DFT results

- Ga₂O₃ in the amorphous state, O atom (bonded to 3 Ga; 3.51 Å from the defect) at an O vacancy with one H 2.4 Å away (charge -1; as H on metal; the missing O was bonded to 4 Ga; the metals nearest to the vacant site are Ga at 1.2 Å, Ga at 1.5 Å, Ga at 3.2 Å, Ga at 3.4 Å and Ga at 3.4 Å): DFT (r2SCAN) (remark: not checked against measurements; a learned potential made the glass; metals trap two of the electrons; without the cell's charged background, about 0.2 eV higher per unit of positive charge; with the core hole its sign may differ) initial-state O 1s binding-energy shift (relative to its element's mean in the defect-free film) 0.06 eV, initial-state O 1s binding-energy shift (relative to the same atom without the defect) -0.20 eV
- a-In–Ga–Zn–O with cation ratio In:Ga:Zn = 3:1:1, O atom (of a hydroxyl; neighbours Zn at 2.09 Å (which has 4 O), In at 2.19 Å (6 O), In at 2.36 Å (6 O); H at 0.987 Å; 0.99 Å from the defect) at interstitial H (charge -1; as a hydroxyl; nearest metals Zn at 2.5 Å, Ga at 2.7 Å, In at 2.7 Å, Zn at 2.7 Å and In at 2.9 Å): DFT (r2SCAN) (remark: not checked against measurements; a learned potential made the glass; it may ionize in a larger cell; metals trap two of the electrons, and in HSE06 such forms are almost never as stable as charge +1; without the cell's charged background, about 0.2 eV higher per unit of positive charge; with the core hole its sign may differ) initial-state O 1s binding-energy shift (relative to its element's mean in the defect-free film) 0.06 eV, initial-state O 1s binding-energy shift (relative to the same atom without the defect) 0.65 eV
- amorphous In-Ga-Zn oxide (In:Ga:Zn = 5:1:3), O atom (bonded to 3 In and 1 Zn; 2.93 Å from the defect) at interstitial H (charge -1; as H on metal; nearest metals Zn at 1.7 Å, In at 1.9 Å, In at 2.7 Å, In at 3.3 Å and Ga at 3.3 Å): DFT (r2SCAN) (remark: not checked against measurements; a learned potential made the glass; usually not the lowest form at this charge; without the cell's charged background, about 0.2 eV higher per unit of positive charge; with the core hole its sign may differ) initial-state O 1s binding-energy shift (relative to its element's mean in the defect-free film) -0.12 eV, initial-state O 1s binding-energy shift (relative to the same atom without the defect) -0.14 eV
- a-In-Ga-O (cation ratio In:Ga = 3:1), O atom (of a hydroxyl; neighbours In at 2.19 Å (which has 6 O), In at 2.26 Å (7 O), In at 2.26 Å (5 O); H at 0.977 Å; 0.98 Å from the defect) at interstitial H (charge -1; as a hydroxyl; nearest metals In at 2.4 Å, Ga at 2.6 Å, In at 2.6 Å, In at 2.7 Å and In at 2.8 Å): DFT (r2SCAN) (remark: not checked against measurements; a learned potential made the glass; it may ionize in a larger cell; metals trap two of the electrons, and in HSE06 such forms are almost never as stable as charge +1; without the cell's charged background, about 0.2 eV higher per unit of positive charge; with the core hole its sign may differ) initial-state O 1s binding-energy shift (relative to its element's mean in the defect-free film) 0.28 eV, initial-state O 1s binding-energy shift (relative to the same atom without the defect) 0.75 eV
- a-In-Zn-O (cation ratio In:Zn = 1:5), O atom (bonded to 2 In and 2 Zn; 3.70 Å from the defect) at an O vacancy (charge +2; the missing O was bonded to 4 Zn; nearest metals Zn at 1.9 Å, Zn at 1.9 Å, Zn at 2.1 Å, Zn at 2.3 Å and Zn at 3.4 Å): DFT (r2SCAN) (remark: not checked against measurements; a learned potential made the glass; includes a lasting rearrangement of the glass; without the cell's charged background, about 0.2 eV higher per unit of positive charge; with the core hole its sign may differ) initial-state O 1s binding-energy shift (relative to its element's mean in the defect-free film) -0.86 eV, initial-state O 1s binding-energy shift (relative to the same atom without the defect) -0.13 eV
- a-In-Zn-O (cation ratio In:Zn = 1:1), O atom (bonded to 2 In and 2 Zn; 3.95 Å from the defect) at interstitial H (charge -1; as H on metal; nearest metals Zn at 1.7 Å, In at 1.9 Å, Zn at 2.9 Å, Zn at 3.3 Å and Zn at 3.4 Å): DFT (r2SCAN) (remark: not checked against measurements; a learned potential made the glass; usually not the lowest form at this charge; includes a lasting rearrangement of the glass; without the cell's charged background, about 0.2 eV higher per unit of positive charge; with the core hole its sign may differ) initial-state O 1s binding-energy shift (relative to its element's mean in the defect-free film) 0.42 eV, initial-state O 1s binding-energy shift (relative to the same atom without the defect) 0.16 eV
- a-Ga-Zn-O (cation ratio Ga:Zn = 1:5), O atom (neighbours Zn at 1.92 Å (which has 3 O), Zn at 1.99 Å (4 O), Zn at 2.00 Å (4 O), Zn at 2.06 Å (3 O); 2.91 Å from the defect) at an O vacancy holding two H (charge 0; as two H on metals; the missing O was bonded to 2 Ga and 1 Zn; nearest metals Ga at 1.8 Å, Zn at 2.0 Å, Ga at 2.8 Å, Zn at 3.2 Å and Zn at 3.3 Å): DFT (r2SCAN) (remark: not checked against measurements; a learned potential made the glass; includes a lasting rearrangement of the glass; with the core hole its sign may differ) initial-state O 1s binding-energy shift (relative to its element's mean in the defect-free film) 0.79 eV, initial-state O 1s binding-energy shift (relative to the same atom without the defect) 0.65 eV
- a-In–Ga–Zn–O with cation ratio In:Ga:Zn = 2:3:1, O atom (bonded to 1 In, 2 Ga and 1 Zn; 3.92 Å from the defect) at an O vacancy with one H 6.0 Å away (charge -1; as H on metal; the missing O was bonded to 1 In and 2 Ga; the metals nearest to the vacant site are In at 2.0 Å, Zn at 2.3 Å, Ga at 2.5 Å, Ga at 3.0 Å and In at 3.1 Å): DFT (r2SCAN) (remark: not checked against measurements; a learned potential made the glass; it may ionize in a larger cell; metals trap two of the electrons, and in HSE06 such forms are almost never as stable as charge +1; without the cell's charged background, about 0.2 eV higher per unit of positive charge; with the core hole its sign may differ) initial-state O 1s binding-energy shift (relative to its element's mean in the defect-free film) -0.41 eV, initial-state O 1s binding-energy shift (relative to the same atom without the defect) 0.22 eV
- a-In–Ga–Zn–O with cation ratio In:Ga:Zn = 1:3:6, O atom (bonded to 2 Ga and 1 Zn; 3.45 Å from the defect) at interstitial H (charge -1; as H on metal; nearest metals Zn at 1.6 Å, In at 2.2 Å, Zn at 2.6 Å, Ga at 2.7 Å and Ga at 3.1 Å): DFT (r2SCAN) (remark: not checked against measurements; a learned potential made the glass; usually not the lowest form at this charge; includes a lasting rearrangement of the glass; without the cell's charged background, about 0.2 eV higher per unit of positive charge; with the core hole its sign may differ) initial-state O 1s binding-energy shift (relative to its element's mean in the defect-free film) -0.20 eV, initial-state O 1s binding-energy shift (relative to the same atom without the defect) -0.03 eV
- a-In–Ga–Zn–O with cation ratio In:Ga:Zn = 2:1:2, O atom (bonded to 2 In, 1 Ga and 1 Zn; 3.84 Å from the defect) at an O vacancy holding one H (charge +1; as H on metal; the missing O was bonded to 2 In and 1 Zn; nearest metals In at 2.1 Å, Zn at 2.5 Å, Zn at 2.6 Å, In at 2.7 Å and Zn at 3.2 Å): DFT (r2SCAN) (remark: not checked against measurements; a learned potential made the glass; without the cell's charged background, about 0.2 eV higher per unit of positive charge; with the core hole its sign may differ) initial-state O 1s binding-energy shift (relative to its element's mean in the defect-free film) 0.31 eV, initial-state O 1s binding-energy shift (relative to the same atom without the defect) -0.17 eV
- a-In-Ga-O (cation ratio In:Ga = 2:1), O atom (bonded to 4 In; 3.84 Å from the defect) at interstitial H (charge -1; as H on metal; nearest metals In at 1.9 Å, In at 1.9 Å, Ga at 2.6 Å, In at 3.2 Å and Ga at 3.3 Å): DFT (r2SCAN) (remark: not checked against measurements; a learned potential made the glass; usually not the lowest form at this charge; includes a lasting rearrangement of the glass; without the cell's charged background, about 0.2 eV higher per unit of positive charge; with the core hole its sign may differ) initial-state O 1s binding-energy shift (relative to its element's mean in the defect-free film) -0.38 eV, initial-state O 1s binding-energy shift (relative to the same atom without the defect) -0.13 eV
- a-In-Ga-O (cation ratio In:Ga = 1:2), O atom (bonded to 2 In and 1 Ga; 3.89 Å from the defect) at an O vacancy with two H 3.5 and 4.1 Å away (charge 0; as two H on metals; the missing O was bonded to 1 In and 2 Ga; the metals nearest to the vacant site are Ga at 2.0 Å, In at 2.0 Å, Ga at 2.3 Å, In at 3.0 Å and In at 3.5 Å): DFT (r2SCAN) (remark: not checked against measurements; a learned potential made the glass; with the core hole its sign may differ) initial-state O 1s binding-energy shift (relative to its element's mean in the defect-free film) -0.20 eV, initial-state O 1s binding-energy shift (relative to the same atom without the defect) 0.00 eV
- In₂O₃ in the amorphous state, O atom (bonded to 4 In; 3.63 Å from the defect) at an O vacancy (charge +2; the missing O was bonded to 3 In; nearest metals In at 2.0 Å, In at 2.1 Å, In at 2.2 Å, In at 3.4 Å and In at 3.6 Å): DFT (r2SCAN) (remark: not checked against measurements; a learned potential made the glass; without the cell's charged background, about 0.2 eV higher per unit of positive charge; with the core hole its sign may differ) initial-state O 1s binding-energy shift (relative to its element's mean in the defect-free film) -0.20 eV, initial-state O 1s binding-energy shift (relative to the same atom without the defect) -0.04 eV
- amorphous Ga-Zn oxide (Ga:Zn = 2:1), O atom (bonded to 3 Ga; 3.63 Å from the defect) at an O vacancy (charge +2; the missing O was bonded to 2 Ga and 1 Zn; nearest metals Zn at 2.2 Å, Ga at 2.9 Å, Ga at 3.4 Å, Ga at 3.4 Å and Zn at 3.4 Å): DFT (r2SCAN) (remark: not checked against measurements; a learned potential made the glass; includes a lasting rearrangement of the glass; without the cell's charged background, about 0.2 eV higher per unit of positive charge; with the core hole its sign may differ) initial-state O 1s binding-energy shift (relative to its element's mean in the defect-free film) 0.25 eV, initial-state O 1s binding-energy shift (relative to the same atom without the defect) -0.55 eV
- a-In-Zn-O (cation ratio In:Zn = 5:1), O atom (bonded to 4 In; 3.23 Å from the defect) at an O vacancy (charge 0; the missing O was bonded to 3 In; nearest metals In at 1.8 Å, In at 1.9 Å, In at 2.4 Å, Zn at 3.0 Å and In at 3.8 Å): DFT (r2SCAN) (remark: not checked against measurements; a learned potential made the glass; with the core hole its sign may differ) initial-state O 1s binding-energy shift (relative to its element's mean in the defect-free film) 0.02 eV, initial-state O 1s binding-energy shift (relative to the same atom without the defect) -0.14 eV
- a-Ga-Zn-O (cation ratio Ga:Zn = 1:1), O atom (bonded to 2 Ga and 1 Zn; 2.04 Å from the defect) at an O vacancy (charge 0; the missing O was bonded to 2 Ga and 2 Zn; nearest metals Ga at 1.2 Å, Ga at 1.6 Å, Zn at 2.4 Å, Zn at 2.4 Å and Zn at 3.4 Å): DFT (r2SCAN) (remark: not checked against measurements; a learned potential made the glass; with the core hole its sign may differ) initial-state O 1s binding-energy shift (relative to its element's mean in the defect-free film) 0.16 eV, initial-state O 1s binding-energy shift (relative to the same atom without the defect) 0.36 eV